Computed values

According to HSE06-D3(BJ) on r2SCAN+rVV10 geometries, a bilayer of GaSe-type GaInSe2 (Se-Ga-In-Se from the bottom) on SnSe2 in AbC BccB stacking (sites lettered from the bottom, anions in capitals, strained to a common lattice) (remark: not checked against measurements; sensitive to the layer spacing, which this method didn't relax) has an energy relative to AbC AbbA stacking of 8.79 meV per unit cell.
At the r2SCAN+rVV10 level, a bilayer of GaSe-type Ga2SSe (Se-Ga-Ga-S from the bottom) on ZrS2 in AbC BccB stacking (sites lettered from the bottom, anions in capitals, strained to a common lattice) (remark: not checked against measurements) shows an energy relative to AbC AbbA stacking of 11.44 meV per unit cell, a d_int (distance between the layers' facing atomic planes) of 3.221 Å, an electrostatic potential of the top vacuum region relative to the bottom one of -162.7 mV, a rigid-layer shear mode frequency of 13.4 cm-1, a LB mode frequency (rigid-layer approximation) of 32.5 cm-1 and an interlayer electron transfer (bottom to top) of -1.64 ×10¹² cm⁻².
At the rev-vdW-DF2 level, a bilayer of GaSe-type Ga2SeTe (Te-Ga-Ga-Se from the bottom) on ZrSe2 midway between AbC AbbA and AbC BccB stacking (sites lettered from the bottom, anions in capitals, strained to a common lattice) (remark: not checked against measurements; rough, as the gap is nearly or fully closed; sensitive to the choice of valence shells) shows an energy relative to AbC AbbA stacking of 25.40 meV per unit cell and a d_int (distance between the layers' facing atomic planes) of 3.339 Å.
According to optB86b-vdW, a bilayer of GaSe-type GaInS2 (S-Ga-In-S from the bottom) on ZrS2 in AbC CaaC stacking (sites lettered from the bottom, anions in capitals, strained to a common lattice) (remark: not checked against measurements) has an energy relative to AbC AbbA stacking of 78.15 meV per unit cell, a d_int (distance between the layers' facing atomic planes) of 3.582 Å and an electrostatic potential of the top vacuum region relative to the bottom one of -244.9 mV.